Calculated properties

* monoclinic ordered InP0.5As0.25Sb0.25 (C2, #5): r2SCAN volume per atom 29 Å^3/atom
* trigonal BaCd2PSb (P3m1, #156): MACE-MPA-0 (machine-learned potential) volume per atom 30 Å^3/atom